DFT results

formula; symmetry; system; theory; calculated band gap [eV]
BaAlIn₃; No. 107; in the BaMgIn₃ lattice; HSEsol; 0.00
ScGaN₂; No. 10; -; GGA-PBEsol; 1.21